First-principles data

the reaction SiH* → H* + Si* on Mo/Si-terminated tetragonal MoSi2(110) | r2SCAN+rVV10//rev-vdW-DF2 (remark: the same calculation in rev-vdW-DF2 missed its lab check) | E<sub>a</sub> from the adsorbed reactant 0.30 eV
SiICH₃* → SiCH₃* + I* on the Si-terminated Mo₃Si(110) surface | optB88-vdW//rev-vdW-DF2 (remark: the same calculation in rev-vdW-DF2 missed its lab check) | E<sub>a</sub> from the adsorbed reactant 0.08 eV